DFT results

HSE06 at r2SCAN's lattice gives a nitrogen–vacancy defect pair ($\mathrm{N_{O}}$–$\mathrm{Va_{La}}$) in rhombohedral perovskite LAO (C1-symmetric defect with net charge +1) an average distance between the defect N atom and 2 neighboring O atoms of 1.364 angstrom.
PBEsol at r2SCAN's lattice gives N on O's site next to a vacancy of La in hexagonal La2O3 in P-3m1 (charge +2, at a 4-fold site of O, C1 symmetry) an average distance between the defect N atom and 2 neighboring O atoms of 1.266 angstrom.